compound, space group, functional, result
FeRh14Zn, Amm2, DFT-r2SCAN, largest spin moment within a sphere 3.37 μB
AgBi, P63/mmc, r2SCAN+rVV10, width of hyperbolic range 0.00 eV; mean interband ε2 from 800 to 2500 nm 31